Q: What does r2SCAN+rVV10 and r2SCAN give for orthorhombic ordered MgTe0.75S0.25 (space group Pmm2)?
A: The maximum thickness-shear electromechanical coupling coefficient k² is 2.5 %, the maximum effective transverse piezoelectric stress constant of a clamped thin film is 0.20 C/m² and the largest piezoelectric energy harvesting (PEH) figure of merit is 0.59 GPa.